{"compound": "As₀.₅Se₀.₃Sn₀.₁₅Sb₀.₀₅ glass", "method": "r2SCAN+rVV10", "remark": "a learned potential made the glass; this method failed its lab check; its conductivities tend to be low", "thermal conductivity (Allen-Feldman, 600 K) [W/mK]": 0.177}
{"compound": "Ge₀.₄₄Si₀.₂₃Te₀.₂Se₀.₁₃ glass", "method": "r2SCAN+rVV10", "remark": "a learned potential made the glass; this method failed its lab check; its conductivities tend to be low", "thermal conductivity (Allen-Feldman, 600 K) [W/mK]": 0.215}
{"compound": "Si₀.₄₅Y₀.₃₅B₀.₂O₁.₇₂ glass", "method": "r2SCAN+rVV10", "remark": "a learned potential made the glass; this method failed its lab check; its conductivities tend to be low", "thermal conductivity (Allen-Feldman, 100 K) [W/mK]": 0.396, "thermal conductivity (Allen-Feldman, 150 K) [W/mK]": 0.527, "thermal conductivity (Allen-Feldman, 200 K) [W/mK]": 0.613, "thermal conductivity (Allen-Feldman, 250 K) [W/mK]": 0.674, "thermal conductivity (Allen-Feldman, 400 K) [W/mK]": 0.778, "thermal conductivity (Allen-Feldman, 500 K) [W/mK]": 0.815}
{"compound": "Hf₀.₅₇Al₀.₃₁Ti₀.₀₆Zr₀.₀₆O₁.₈₄ glass", "method": "r2SCAN+rVV10", "remark": "a learned potential made the glass; this method failed its lab check; its conductivities tend to be low", "thermal conductivity (Allen-Feldman, 600 K) [W/mK]": 1.05}
{"compound": "amorphous Hf42Ti35La18Si5 oxide", "method": "r2SCAN+rVV10", "remark": "a learned potential made the glass; this method failed its lab check; its conductivities tend to be low", "thermal conductivity (Allen-Feldman, 100 K) [W/mK]": 0.386, "thermal conductivity (Allen-Feldman, 150 K) [W/mK]": 0.539, "thermal conductivity (Allen-Feldman, 200 K) [W/mK]": 0.654, "thermal conductivity (Allen-Feldman, 250 K) [W/mK]": 0.738, "thermal conductivity (Allen-Feldman, 400 K) [W/mK]": 0.876, "thermal conductivity (Allen-Feldman, 500 K) [W/mK]": 0.920}
{"compound": "Te₀.₅₁Sb₀.₄₉ glass", "method": "r2SCAN+rVV10", "remark": "a learned potential made the glass; this method failed its lab check; its conductivities tend to be low", "thermal conductivity (Allen-Feldman, 100 K) [W/mK]": 0.155, "thermal conductivity (Allen-Feldman, 150 K) [W/mK]": 0.161, "thermal conductivity (Allen-Feldman, 200 K) [W/mK]": 0.164, "thermal conductivity (Allen-Feldman, 250 K) [W/mK]": 0.165, "thermal conductivity (Allen-Feldman, 400 K) [W/mK]": 0.166, "thermal conductivity (Allen-Feldman, 500 K) [W/mK]": 0.167}
{"compound": "Si₀.₅₅Mg₀.₄₅O₁.₅₅ glass", "method": "r2SCAN+rVV10", "remark": "a learned potential made the glass; this method failed its lab check; its conductivities tend to be low", "thermal conductivity (Allen-Feldman, 100 K) [W/mK]": 0.489, "thermal conductivity (Allen-Feldman, 150 K) [W/mK]": 0.708, "thermal conductivity (Allen-Feldman, 200 K) [W/mK]": 0.858, "thermal conductivity (Allen-Feldman, 250 K) [W/mK]": 0.961, "thermal conductivity (Allen-Feldman, 400 K) [W/mK]": 1.13, "thermal conductivity (Allen-Feldman, 500 K) [W/mK]": 1.19}
{"compound": "amorphous In66Ga24Sn10 oxide", "method": "r2SCAN+rVV10", "remark": "a learned potential made the glass; this method failed its lab check; its conductivities tend to be low", "thermal conductivity (Allen-Feldman, 600 K) [W/mK]": 0.918}